Calculated properties

Formula  Symmetry  Case  Method  Remark  Result  measured
rhombohedral perovskite LaGaO3  -  -  HSE06  -  theoretical band gap 5.55 eV  LaGaO3 (orthorhombic perovskite, Pnma): band gap 4.4 eV
SnHfO3  -  freestanding sheet  HSE06@PBE  -  theoretical smallest direct gap 5.000 eV  -
MnAg  Pm-3m, cubic  using the CdAg cell parameters  RPBE  -  density of states within about 0.2 eV of the Fermi level 0.635 states/eV per atom; mean Fermi velocity 6.335 10⁵ m/s; spin polarisation near the Fermi level -44.14 %; shear modulus (Hill average) 16.79 GPa; Young's modulus (Hill average) 42.84 GPa; elastic constant C11 41.78 GPa  -
Na4IrO4  I4/m  at 5 GPa  PET-OMAD-S (machine-learned potential)  without LO-TO splitting  highest zone-center phonon 720 cm⁻¹  -